Computed values

| formula | case | functional | quadrupole coupling eQVzz/h of ⁶⁹Ga [MHz] | net spin on the atom (in its Voronoi cell) [electrons] |
|---|---|---|---|---|
| gallium nitride | Fe_Ga-P_N pair, charge 0, spin 5/2, about C3v symmetry, nucleus: Ga with 3 N at 1.93 to 1.94 Å and 1 P at 2.22 Å, 3.69 Å from the atom with the most spin, mean of 3 alike | PBEsol on HSE06 geometries | 3.25 | 0.030 |